Calculated properties

crystal	space group	case	method	remark	result
Fe2CoSn3	Cmmm	interstitial F	DFT-r2SCAN	with a doubt in its output	E_bind (single F interstitial) 3.56 eV
IrO3	R-3c	interstitial F	DFT-r2SCAN	with one O atom pushed out of its site, with the framework broken	E_bind (single F interstitial) -0.60 eV
GAG garnet	-	fluorine interstitial	BEEF-vdW	-	E_bind (single F interstitial) -0.99 eV
perovskite gadolinium orthogallate	-	fluorine interstitial	DFT-r2SCAN	with the framework broken	E_bind (single F interstitial) -0.86 eV
monoclinic Ba₂Hf₃O₈	#12	fluorine interstitial	DFT-r2SCAN	with the framework broken	E_bind (single F interstitial) 1.25 eV
MAX-phase Ta₂GaC	-	fluorine interstitial	DFT-r2SCAN	-	E_bind (single F interstitial) 2.20 eV; change in cell volume induced by one extra fluorine atom 7.6 Å³; change in total magnetic moment of the cell on adding one F atom 0.00 μB
Th4Pd15Zn	P4/mmm	interstitial F	DFT-r2SCAN	-	E_bind (single F interstitial) 1.59 eV; change in cell volume induced by one extra fluorine atom 15.1 Å³; change in total magnetic moment of the cell on adding one F atom 0.00 μB
tetragonal ZrMoN	#129	fluorine interstitial	DFT-r2SCAN	with one N atom pushed out of its site, with the framework broken	E_bind (single F interstitial) 1.37 eV
rhombohedral Ca₂Hf₇O₁₆	#148	fluorine interstitial	DFT-r2SCAN	with the framework broken	E_bind (single F interstitial) 0.95 eV
hexagonal Cr₅N₆	#193	fluorine interstitial	DFT-r2SCAN	with the framework broken	E_bind (single F interstitial) -1.28 eV
hexagonal close-packed nickel	-	fluorine interstitial	DFT-r2SCAN	-	E_bind (single F interstitial) -0.74 eV; change in cell volume induced by one extra fluorine atom 14.1 Å³; change in total magnetic moment of the cell on adding one F atom 0.99 μB
orthorhombic ScNbP	#62	fluorine interstitial	DFT (LDA)	-	E_bind (single F interstitial) 3.76 eV; change in cell volume induced by one extra fluorine atom 8.6 Å³; change in total magnetic moment of the cell on adding one F atom 0.00 μB
orthorhombic FeAl₃Si₂	#60	fluorine interstitial	DFT-r2SCAN	-	E_bind (single F interstitial) 2.75 eV; change in cell volume induced by one extra fluorine atom 10.7 Å³; change in total magnetic moment of the cell on adding one F atom 0.00 μB
HfAl4C4	P-3m1	interstitial F	DFT-r2SCAN	-	E_bind (single F interstitial) 1.28 eV; change in cell volume induced by one extra fluorine atom 7.2 Å³; change in total magnetic moment of the cell on adding one F atom 0.00 μB
tetragonal Hf₅Si₄	#92	fluorine interstitial	SCAN	-	E_bind (single F interstitial) 2.84 eV; change in cell volume induced by one extra fluorine atom 8.7 Å³; change in total magnetic moment of the cell on adding one F atom 0.00 μB
orthorhombic Ti₃ZnN	#63	fluorine interstitial	DFT-r2SCAN	-	E_bind (single F interstitial) 2.88 eV; change in cell volume induced by one extra fluorine atom 7.3 Å³; change in total magnetic moment of the cell on adding one F atom 0.00 μB
α-Zr₅Si₄	-	fluorine interstitial	DFT-PBEsol	-	E_bind (single F interstitial) 2.86 eV; change in cell volume induced by one extra fluorine atom 8.1 Å³; change in total magnetic moment of the cell on adding one F atom 0.00 μB
Zr6N5	C2/m	interstitial F	DFT-r2SCAN	-	E_bind (single F interstitial) 3.49 eV; change in cell volume induced by one extra fluorine atom 4.1 Å³; change in total magnetic moment of the cell on adding one F atom 0.00 μB
tetragonal TaNb₄C₄	#87	fluorine interstitial	DFT-r2SCAN	with one C atom pushed out of its site, with the framework broken	E_bind (single F interstitial) 2.27 eV
rhombohedral MgZr₂N	#166	fluorine interstitial	DFT-r2SCAN	-	E_bind (single F interstitial) 4.34 eV; change in cell volume induced by one extra fluorine atom 8.5 Å³; change in total magnetic moment of the cell on adding one F atom 0.00 μB
orthorhombic Ti₃Se	#63	fluorine interstitial	DFT-r2SCAN	-	E_bind (single F interstitial) 3.06 eV; change in cell volume induced by one extra fluorine atom 4.2 Å³; change in total magnetic moment of the cell on adding one F atom 0.00 μB
Ti3GaC	Cmcm	interstitial F	DFT-r2SCAN	-	E_bind (single F interstitial) 3.07 eV; change in cell volume induced by one extra fluorine atom 7.0 Å³; change in total magnetic moment of the cell on adding one F atom 0.00 μB
Zr15N16	P-1	interstitial F	DFT-r2SCAN	-	E_bind (single F interstitial) 1.64 eV; change in cell volume induced by one extra fluorine atom 7.9 Å³; change in total magnetic moment of the cell on adding one F atom 0.00 μB
monoclinic Ti₃Pt₇	#12	fluorine interstitial	DFT-r2SCAN	-	E_bind (single F interstitial) 0.57 eV; change in cell volume induced by one extra fluorine atom 12.1 Å³; change in total magnetic moment of the cell on adding one F atom 0.00 μB
tetragonal Ba₂SrB₁₈	#123	fluorine interstitial	DFT-r2SCAN	-	E_bind (single F interstitial) 0.35 eV; change in cell volume induced by one extra fluorine atom 15.1 Å³; change in total magnetic moment of the cell on adding one F atom 0.00 μB
orthorhombic Ca₃Pt₃Ga	#63	fluorine interstitial	DFT-r2SCAN	-	E_bind (single F interstitial) 5.16 eV; change in cell volume induced by one extra fluorine atom 7.4 Å³; change in total magnetic moment of the cell on adding one F atom 0.00 μB
Ge3Si13	P1	interstitial F	DFT-r2SCAN	may include the filling of a band, with the framework broken	E_bind (single F interstitial) 1.54 eV
rhombohedral ordered Zr₀.₇₅Ti₀.₂₅N	#166	fluorine interstitial	DFT-PBEsol	-	E_bind (single F interstitial) -0.42 eV; change in cell volume induced by one extra fluorine atom 10.9 Å³; change in total magnetic moment of the cell on adding one F atom 0.00 μB
monoclinic Li₅As₄	#12	fluorine interstitial	DFT-PBEsol	-	E_bind (single F interstitial) 3.83 eV; change in cell volume induced by one extra fluorine atom 12.0 Å³; change in total magnetic moment of the cell on adding one F atom 0.00 μB
orthorhombic FeIr₂	#71	fluorine interstitial	DFT-r2SCAN	-	E_bind (single F interstitial) -1.14 eV; change in cell volume induced by one extra fluorine atom 13.9 Å³; change in total magnetic moment of the cell on adding one F atom 2.41 μB
V12Al3C8	P63/mcm	interstitial F	DFT-r2SCAN	-	E_bind (single F interstitial) 2.33 eV; change in cell volume induced by one extra fluorine atom 7.0 Å³; change in total magnetic moment of the cell on adding one F atom 0.00 μB
monoclinic AgSn₂Sb₃	#9	fluorine interstitial	r2SCAN+rVV10	-	E_bind (single F interstitial) 3.06 eV; change in cell volume induced by one extra fluorine atom -2.5 Å³; change in total magnetic moment of the cell on adding one F atom 0.00 μB